Simulation summary

crystal	case	theory	remark	result
a-InGaZnO4 (low density, 5.53 g/cc)	metal with the most spin at an O vacancy (charge +1)	LAK on r2SCAN geometries	not checked against measurements; a learned potential made the glass; the isotropic part lacks core polarization; such forms are almost never the stable ones; some sites may ionize in a larger cell	isotropic ⁶⁹Ga hyperfine coupling (mean over 15 sites where that is Ga) 1528 MHz; isotropic ⁶⁹Ga hyperfine coupling (lowest of 15 sites where that is Ga) 824 MHz; isotropic ⁶⁹Ga hyperfine coupling (highest of 15 sites where that is Ga) 2989 MHz; scatter (1σ) of the isotropic ⁶⁹Ga hyperfine coupling (over 15 sites where that is Ga) 582 MHz
Ga2O3 in the amorphous phase	Ga atom (neighbours O at 1.84, 1.84, 1.85 and 1.86 Å; nearest metal Ga at 3.09 Å; 4.5 Å from the defect) at an O vacancy holding one H (charge 0; as H on metal; the missing O was bonded to 3 Ga; nearest metals Ga at 1.8 Å, Ga at 2.0 Å, Ga at 2.2 Å, Ga at 3.2 Å and Ga at 3.3 Å)	r2SCAN meta-GGA	not checked against measurements; a learned potential made the glass; this method's Ga and In couplings were 30 to 70% too small in two measured radicals; the isotropic part lacks core polarization; this form is never the stable one in HSE06	isotropic hyperfine parameter for ⁶⁹Ga 128 MHz; smallest-magnitude ⁶⁹Ga A-tensor principal value 125 MHz; ⁶⁹Ga hyperfine tensor eigenvalue of second-largest magnitude 125 MHz; ⁶⁹Ga HFC tensor principal value of greatest magnitude 134 MHz
amorphous Ga-Zn-O with Ga:Zn = 5:1	Ga atom (neighbours O at 1.82, 1.83, 1.87 and 1.88 Å; nearest metal Ga at 2.97 Å; 4.37 Å from the defect) at an O vacancy (charge +1; the missing O was bonded to 3 Ga; nearest metals Ga at 1.8 Å, Ga at 1.9 Å, Ga at 2.9 Å, Zn at 3.7 Å and Ga at 3.7 Å)	r2SCAN meta-GGA	not checked against measurements; a learned potential made the glass; this method's Ga and In couplings were 30 to 70% too small in two measured radicals; the isotropic part lacks core polarization; this form is never the stable one in HSE06	isotropic hyperfine parameter for ⁶⁹Ga 58.7 MHz; smallest-magnitude ⁶⁹Ga A-tensor principal value 55.9 MHz; ⁶⁹Ga hyperfine tensor eigenvalue of second-largest magnitude 56.3 MHz; ⁶⁹Ga HFC tensor principal value of greatest magnitude 64.0 MHz
amorphous In-Ga-O with In:Ga = 1:5	Ga atom (neighbours O at 1.81, 1.84, 1.85 and 1.86 Å; nearest metal Ga at 2.84 Å; 2.88 Å from the defect) at interstitial H (charge 0; as unbonded H; nearest metals Ga at 2.2 Å, Ga at 2.9 Å, Ga at 3.0 Å, Ga at 3.1 Å and Ga at 3.1 Å)	HSE06 on r2SCAN geometries	a learned potential made the glass; this method's Ga and In couplings were 30 to 70% too small in two measured radicals; the isotropic part lacks core polarization; this form is never the stable one in HSE06	isotropic hyperfine parameter for ⁶⁹Ga -14.8 MHz; smallest-magnitude ⁶⁹Ga A-tensor principal value -13.9 MHz; ⁶⁹Ga hyperfine tensor eigenvalue of second-largest magnitude -15.1 MHz; ⁶⁹Ga HFC tensor principal value of greatest magnitude -15.3 MHz
amorphous In-Ga-Zn oxide (In:Ga:Zn = 1:3:2)	Ga atom (neighbours O at 1.82, 1.83 and 1.85 Å; nearest metal Ga at 2.91 Å; 1.92 Å from the defect) with the most spin in its sphere at an O vacancy (charge +1; the missing O was bonded to 2 Ga and 1 Zn; nearest metals Ga at 1.6 Å, Ga at 1.9 Å, Zn at 2.1 Å, Zn at 3.8 Å and Ga at 3.8 Å)	LAK on r2SCAN geometries	not checked against measurements; a learned potential made the glass; the isotropic part lacks core polarization; this form is never the stable one in HSE06	isotropic hyperfine parameter for ⁶⁹Ga 1116 MHz; smallest-magnitude ⁶⁹Ga A-tensor principal value 1054 MHz; ⁶⁹Ga hyperfine tensor eigenvalue of second-largest magnitude 1056 MHz; ⁶⁹Ga HFC tensor principal value of greatest magnitude 1239 MHz
amorphous Ga-Zn-O with Ga:Zn = 1:1	Ga atom (neighbours O at 1.80, 1.82 and 1.83 Å; nearest metal Ga at 3.06 Å; 1.78 Å from the defect) at an O vacancy (charge +1; the missing O was bonded to 3 Ga; nearest metals Ga at 1.8 Å, Ga at 2.0 Å, Ga at 2.1 Å, Zn at 3.3 Å and Zn at 3.6 Å)	LAK on r2SCAN geometries	not checked against measurements; a learned potential made the glass; the isotropic part lacks core polarization; this form is never the stable one in HSE06	isotropic hyperfine parameter for ⁶⁹Ga 183 MHz; smallest-magnitude ⁶⁹Ga A-tensor principal value 157 MHz; ⁶⁹Ga hyperfine tensor eigenvalue of second-largest magnitude 159 MHz; ⁶⁹Ga HFC tensor principal value of greatest magnitude 235 MHz
non-crystalline In–Ga–Zn oxide with [In]:[Ga]:[Zn] = 1:2:1	Ga atom (neighbours O at 1.82, 1.83 and 1.87 Å; nearest metal Ga at 2.95 Å; 1.88 Å from the defect) at an O vacancy (charge +1; the missing O was bonded to 3 Ga; nearest metals Ga at 1.7 Å, Ga at 1.9 Å, Ga at 2.6 Å, Ga at 3.4 Å and Zn at 3.4 Å)	HSE06 on r2SCAN geometries	not checked against measurements; a learned potential made the glass; this method's Ga and In couplings were 30 to 70% too small in two measured radicals; the isotropic part lacks core polarization; this form is never the stable one in HSE06	isotropic hyperfine parameter for ⁶⁹Ga 1000 MHz; smallest-magnitude ⁶⁹Ga A-tensor principal value 945 MHz; ⁶⁹Ga hyperfine tensor eigenvalue of second-largest magnitude 948 MHz; ⁶⁹Ga HFC tensor principal value of greatest magnitude 1107 MHz
amorphous In-Ga-O with In:Ga = 1:1	Ga atom (neighbours O at 1.81, 1.83 and 1.90 Å; nearest metal Ga at 2.88 Å; 1.77 Å from the defect) with the most spin in its sphere at an O vacancy (charge +1; the missing O was bonded to 1 In and 2 Ga; nearest metals Ga at 1.8 Å, Ga at 1.9 Å, In at 2.3 Å, In at 3.5 Å and Ga at 3.6 Å)	r2SCAN meta-GGA	not checked against measurements; a learned potential made the glass; this method's Ga and In couplings were 30 to 70% too small in two measured radicals; the isotropic part lacks core polarization; this form is never the stable one in HSE06	isotropic hyperfine parameter for ⁶⁹Ga 1076 MHz; smallest-magnitude ⁶⁹Ga A-tensor principal value 1019 MHz; ⁶⁹Ga hyperfine tensor eigenvalue of second-largest magnitude 1025 MHz; ⁶⁹Ga HFC tensor principal value of greatest magnitude 1185 MHz